DFT results

With PET-MAD-S 1.6 (machine-learned potential), we obtain for Ti6IrAu in Pm-3 (-1.5% strain applied along the [001] axis) a total energy per atom referenced to zero strain of 1.933 meV per atom and a uniaxial stress (tension positive) of -2.539 GPa.
Calculations on wurtzite zinc monoselenide in P6_3mc ((0001)-plane biaxial strain: +1.5%, cell clamped out of plane) with Stillinger-Weber (force field) yield a total energy per atom referenced to zero strain of 4.716 meV per atom and an average of the two in-plane principal stresses (tension taken as positive) of 2.215 GPa.
With MACE-MPA-0 (machine-learned potential), we obtain for delafossite LaCuO2 in R-3m (-1.5% biaxial strain in the (0001) plane) a total energy per atom referenced to zero strain of 4.395 meV per atom and an average of the two in-plane principal stresses (tension taken as positive) of -2.532 GPa.
With PET-OMat-S (machine-learned potential), we obtain for La2CrO6 in I-42m ((001)-plane biaxial strain: -1.5%, cell clamped out of plane) a total energy per atom referenced to zero strain of 4.944 meV per atom and an average of the two in-plane principal stresses (tension taken as positive) of -3.389 GPa.
Calculations on TaNb2VO10 in Pm (under uniaxial strain of -1.5% in the [100] direction, other dimensions fixed) with DFT-PBEsol yield a total energy per atom referenced to zero strain of 2.899 meV per atom and a uniaxial stress (tension positive) of -4.385 GPa.
Calculations on BaSrNiAsO6 in F-43m (+1% strain applied along the [001] axis) with DFT-PBEsol yield a total energy per atom referenced to zero strain of 0.621 meV per atom and a uniaxial stress (tension positive) of 1.821 GPa.
With DFT-PBE, we obtain for cubic LaAlO3 in Pm-3m (+1% uniaxial strain along [110]) a total energy per atom referenced to zero strain of 1.090 meV per atom and a uniaxial stress (tension positive) of 3.175 GPa.
Calculations on Al4GaP4Sb in Cm (-4.5% biaxial strain in the (001) plane) with DFT-PBE yield a total energy per atom referenced to zero strain of 38.18 meV per atom and an average of the two in-plane principal stresses (tension taken as positive) of -6.266 GPa.
With MACE-MPA-0 (machine-learned potential), we obtain for ordered Sn0.5Ge0.5Te in R-3m (biaxial ε_∥ = -2%, (11-20) plane) a total energy per atom referenced to zero strain of 6.417 meV per atom and an average of the two in-plane principal stresses (tension taken as positive) of -1.768 GPa.
Calculations on brownmillerite Sr2In2O5 in Ima2 (+0.8% uniaxial strain along [100]) with DFT (r2SCAN) yield a total energy per atom referenced to zero strain of 0.274 meV per atom and a uniaxial stress (tension positive) of 0.832 GPa.
Calculations on Zn5S3SeTe in R3m (-1.2% biaxial strain in the (0001) plane) with DFT-PBE yield a total energy per atom referenced to zero strain of 2.713 meV per atom and an average of the two in-plane principal stresses (tension taken as positive) of -1.540 GPa.
Calculations on Mg2Cu2SiGeO8 in Imm2 (biaxial ε_∥ = +1.2%, (100) plane) with MACE-MPA-0 (machine-learned potential) yield a total energy per atom referenced to zero strain of 2.807 meV per atom and an average of the two in-plane principal stresses (tension taken as positive) of 3.627 GPa.
Calculations on ordered Ga0.8Al0.2P in R3m ([11-20], [1-100] shear strain component = +6.75%) with PET-OMat-S+D3(BJ) (machine-learned potential) yield a total energy per atom referenced to zero strain of 15.67 meV per atom and a shear stress of 3.672 GPa.
With MACE-MPA-0 (machine-learned potential), we obtain for CrN in I4/mmm (-1.2% biaxial strain in the (100) plane) a total energy per atom referenced to zero strain of 1.415 meV per atom and an average of the two in-plane principal stresses (tension taken as positive) of -2.300 GPa.
Calculations on Ga3P2As in Cc (biaxial ε_∥ = -2%, (001) plane) with PET-OMat-S (machine-learned potential) yield a total energy per atom referenced to zero strain of 9.458 meV per atom and an average of the two in-plane principal stresses (tension taken as positive) of -3.564 GPa.
With revPBE, we obtain for ordered Ge0.5Si0.5O2 in Cc (biaxial ε_∥ = +0.8%, (001) plane) a total energy per atom referenced to zero strain of 0.479 meV per atom and an average of the two in-plane principal stresses (tension taken as positive) of 0.607 GPa.
Calculations on TiHfCN in P4/mmm (biaxial ε_∥ = +0.5%, (001) plane) with PET-OMAD-S (machine-learned potential) yield a total energy per atom referenced to zero strain of 1.080 meV per atom and an average of the two in-plane principal stresses (tension taken as positive) of 3.167 GPa.
Calculations on WNbCo6 in P4/mmm ((001)-plane biaxial strain: +3.6%, cell clamped out of plane) with PET-MAD-S 1.6 (machine-learned potential) yield a total energy per atom referenced to zero strain of 48.58 meV per atom and an average of the two in-plane principal stresses (tension taken as positive) of 17.57 GPa.
Calculations on ordered PbTe0.75Se0.25 in Pm-3m (-1% strain applied along the [110] axis) with GFN1-xTB (tight binding) yield a total energy per atom referenced to zero strain of 0.455 meV per atom and a uniaxial stress (tension positive) of -0.540 GPa.
Calculations on Na2WO4 in Fd-3m (+2.4% biaxial strain in the (001) plane) with MACE-MPA-0 (machine-learned potential) yield a total energy per atom referenced to zero strain of 4.373 meV per atom and an average of the two in-plane principal stresses (tension taken as positive) of 1.878 GPa.
With WC, we obtain for CuAlC2O6 in R-3 (-0.75% biaxial strain in the (0001) plane) a total energy per atom referenced to zero strain of 0.946 meV per atom and an average of the two in-plane principal stresses (tension taken as positive) of -2.260 GPa.
Calculations on monoclinic lanthanum orthotantalate (-0.75% strain applied along the [100] axis) with DFT-PBEsol yield a total energy per atom referenced to zero strain of 0.441 meV per atom and a uniaxial stress (tension positive) of -1.178 GPa.
Calculations on HfSe2 in P21/c (+1% biaxial strain in the (100) plane) with PET-OMAD-S (machine-learned potential) yield a total energy per atom referenced to zero strain of 1.889 meV per atom and an average of the two in-plane principal stresses (tension taken as positive) of 1.320 GPa.
With MACE-MPA-0 (machine-learned potential), we obtain for La3Ga2Al2Cl in Cm (+1.6% strain applied along the [010] axis) a total energy per atom referenced to zero strain of 1.583 meV per atom and a uniaxial stress (tension positive) of 1.275 GPa.